Computed values

With GGA-PBEsol, we obtain for tetragonal Sn2 Ta1 V1 (space group I4mm) (at 3 GPa) (remark: without LO-TO splitting) a highest Γ-point phonon frequency of 230 cm⁻¹.

With r²SCAN, we obtain for hexagonal Mo3 Ni1 Ru2 (space group P-6m2) a formation enthalpy of 0.13 eV per atom.

With r²SCAN, we obtain for orthorhombic F7 Rb1 Sc2 (space group Cmmm) a static εr of 8.5.

With GGA-PBEsol, we obtain for orthorhombic Ba1 Bi1 Cd1 K2 Sb1 (space group I212121) a mean atomic volume of 38.9 Å3/atom.